First-principles data

[HSE06 on r2SCAN geometries] amorphous GaZnO_x (Ga/Zn = 1/1), O atom (bonded to 2 Ga and 1 Zn; 3.09 Å from the defect) at an O vacancy (charge 0; the missing O was bonded to 3 Ga; nearest metals Ga at 1.5 Å, Ga at 1.9 Å, Ga at 2.1 Å, Zn at 3.2 Å and Zn at 3.6 Å) (remark: such values missed their lab check; a learned potential made the glass; includes a lasting rearrangement of the glass): ¹⁷O quadrupolar coupling constant C_Q = 5.88 MHz
[optB88-vdW//rev-vdW-DF2] the reaction CHC* → C2* + H* on Si/Ti-terminated Ti5Si3(0001) (remark: the same calculation in rev-vdW-DF2 missed its lab check; the program warned about an electronic state): ETS − EIS, with the adsorbed reactant as initial state = 1.35 eV
[harmonic transition-state theory on rev-vdW-DF2] the reaction Co(CH2CHCH2)(CO)3* → Co(CH2CHCH)(CO)3* + H* on Si-terminated CoSi2(111) precovered with 6.1 Co per nm², 1.49 nm² cell (remark: this method missed its lab check on clean surfaces' barriers; a bond is so stretched that an adsorbate may be little more than its pieces; may be too fast, as any rise to the separated fragments isn't counted; further bonds break past the saddle): log10(k1/s⁻¹), forward step, T = 200 °C = 0.9, log10(k1/s⁻¹), forward step, T = 300 °C = 3.1, log10(k1/s⁻¹), forward step, T = 400 °C = 4.6
[r²SCAN] a-In2O3, O atom (bonded to 4 In; 3.86 Å from the defect) at an O vacancy (charge 0; the missing O was bonded to 4 In; nearest metals In at 1.7 Å, In at 2.2 Å, In at 2.3 Å, In at 2.6 Å and In at 3.8 Å) (remark: not checked against measurements; a learned potential made the glass; it may ionize in a larger cell; includes a lasting rearrangement of the glass; with the core hole its sign may differ): initial-state O 1s core-level shift (CLS) from the mean O binding energy in the defect-free film = 0.25 eV, initial-state contribution to the O 1s binding energy shift, referenced to the same atom with no defect present = -0.05 eV
[HSE06 + one-dimensional multiphonon theory] diamond cubic Si [Fd-3m], Au on Si's site next to B on Si's site, net spin 2 μB at charge 0 and 3 μB at charge -1 (remark: the spin is unsure; the pair isn't bound at some charges; from an extrapolated curve; other routes probably dominate; such values missed their lab check badly, and real capture can be far faster): direct MPE hole capture cross section at 300 K (initial charge -1) = 1.2e-20 cm², direct MPE hole capture cross section at 150 K (initial charge -1) = 6.5e-23 cm², direct MPE hole capture cross section at 450 K (initial charge -1) = 3.7e-19 cm², Cp (300 K, direct multiphonon capture, defect charge q = -1 before capture) = 1.9e-13 cm³/s, local Arrhenius activation energy of the cross-section for capturing a hole at charge -1, near 300 K = 0.22 eV
[r2SCAN+rVV10] clean Cu(111), N atom (bonded to 2 C and As; one of 2 alike) of intact adsorbed As(NMe2)3, adsorbate coverage of 1.14 per nm²: shortest N–C bond length = 1.44 Å, longest N–C bond length = 1.45 Å, bonded N–As distance = 1.83 Å, height relative to the topmost heavy atom of the surface before adsorption = 3.6 Å
[HSE06 ΔSCF on r2SCAN+rVV10 geometries] GaAs(110), with one OH on each top Ga and one H on each top As, Ti atom (in Cl3Ti; bonded to 3 Cl, and to O of the surface) of the adsorbed product of the step O-H* + TiCl4 → O-TiCl3* + HCl, coverage 0.74 per nm² (remark: not checked against measurements; the surface is metastable, as it has a lower form; the product may have lower forms; less sure, as electrons probably drifted into a level that the hole pulls down; less sure for a transition metal in a compound): Ti 2p3/2 binding energy shift relative to Ti bonded to 4 Cl in gas-phase TiCl4 = -2.69 eV
[ωB97X-D3(BJ)] W(CH3O)Br4 + CH3OH → W(CH3O)2Br3 + HBr protolysis transition state in the gas phase, via the spin-doublet route: length of the W-Br bond being cleaved = 2.79 Å, W-Br Mayer bond order (breaking bond) = 0.45, length of the H-O bond being cleaved = 1.48 Å, H-O Mayer bond order (breaking bond) = 0.18, length of the forming W–O bond = 1.94 Å, Mayer bond order of the developing tungsten–oxygen bond = 0.89
[rev-vdW-DF2] bond scission in HCOOH* to give HCO* and OH* on Mo(321) with a pre-existing CO adlayer of density 9.0 nm⁻², 1.11 nm² of surface per periodic cell (remark: not checked against measurements; the surface itself rearranges; the layer rearranges into a higher form than its reference, and a lower one may exist; the layer has a lower arrangement that the search missed; the search may have missed a lower arrangement of the layer): reaction energy at infinite separation of the adsorbed species = -1.20 eV
[HISS] near-interfacial O_i defect in an a-Al2O3/a-In3GaZn2O8 stack, 0.3 Å into the amorphous Al2O3 from interface 1, bonded to 3 Al at charge 0, bonded to 3 Al + 1 In at charge -2, Fermi level at the VBM of amorphous In3GaZn2O8, against O2 molecules (remark: one site in one model; the defect moves or rebonds away from this site; not checked against measurements): formation energy of the defect with charge q = 0 = 0.99 eV
[GGA-PBEsol] diffusion of the interstitial H along the coincidence interface of NiAl(110) with Ta-terminated WC-type TaN(0001), domain-matched at 13:20 surface unit cells, 16.1° twist, TaN carrying strains of 1.5% and -0.6% (remark: the same calculation in r2SCAN missed its lab check; an idealized interface): E_seg relative to the same defect in bulk NiAl (negative = bound) = -0.82 eV
[HSE06] H interstitial (H_i) near the interface, o-HfO2(100) on a-SiO2, 0.7 Å into the amorphous SiO2 from interface 1, bonded to 1 O at charge +1, bonded to 1 Si at charge -1, Fermi level at the VBM of orthorhombic HfO2, against H2 molecules (remark: one site in one model; not checked against measurements): formation energy of the defect with charge q = +1 = -3.89 eV, formation energy of the defect with charge q = 0 = 3.35 eV, formation energy of the defect with charge q = -1 = 4.30 eV
[ωB97M-V/SMD//B3LYP-D4] aqueous cleavage of the Si-N bond of Si(SiH3)(NH2)2-NHSiH3 (a cluster model of silicon-rich nitride) by water (helped by H3PO4), 3 additional explicit H₂O, etchant at 1 mol L⁻¹, associative reaction path (remark: this method missed its lab check; probably overstates the barrier, as another protonated group would leave first; another of the molecules may react from a side branch more easily; ωB97M-V's Si-N barriers are far below those from measured etch rates): gas-phase electronic contribution to ΔG‡ at 25 °C = 156.9 kJ mol⁻¹, ΔΔG‡_solv (continuum model, 25 °C) = -115.5 kJ mol⁻¹, ZPE contribution to ΔG‡ at 25 °C = -3.6 kJ mol⁻¹, thermal enthalpy part of the Gibbs energy barrier at 25 °C = -6.5 kJ mol⁻¹, entropic barrier −TΔS‡ at 25 °C = 15.0 kJ mol⁻¹
[PBEsol at r2SCAN's lattice] monoclinic HfO2 [P21/c], Si on Hf's site next to Si on Hf's site, charge +1, C1 symmetry: average distance of 3 O neighbors from the defect's Si having the shorter nearest-O distance, 96-site supercell with one k-point = 1.674 Å, ⟨d(Si–O)⟩ over 4 neighbours for the defect's Si with the longer nearest O separation (96-site supercell, one k-point) = 1.761 Å
[HSEsol] theta-Al2O3 [C2/m], Mg on Al's site next to Si on Al's site, in its lowest form at each charge (remark: the supercell may bias an open shell's anisotropy; not checked against measurements): lowest principal value of the elastic dipole tensor for q = +1, EF = E_VBM (positive = expansive) = 0.4 eV, elastic dipole tensor, middle principal component, q = +1, EF at VBM, positive if the defect expands the lattice = 5.7 eV, maximum eigenvalue of the elastic dipole tensor Pij for q = +1 and EF = E_VBM (positive = expansive) = 8.3 eV
[PBEsol ΔSCF on r2SCAN+rVV10 geometries] bare Si0.5Ge0.5(100) in the p(2×2) buckled-dimer reconstruction, F atom (in F3S; bonded to S; F-S 1.75 Å; one of 2 alike) of reacted SF6 (split into F3S (on Ge), F (on Ge) and 2 × F (on Si)), adsorbate coverage of 0.82 per nm² (remark: its lab check passed, but had no case like this; one random arrangement of the alloy; other products may be lower): BE(F 1s) relative to E_vac of the surface prior to adsorption (single-line experimental calibration) = 689.01 eV